With PBE, we obtain for ordered Sc0.5In0.125Al0.125Ga0.25N in No. 10 a calculated VBM–CBM gap of 0.8 eV.